Formula  Space group  Theory  D(E) averaged from about 0.2 eV below to about 0.2 eV above E_F [states/eV per atom]  Average v_F [10⁵ m/s]
cubic ZrGe  #225  PBE  0.255  4.589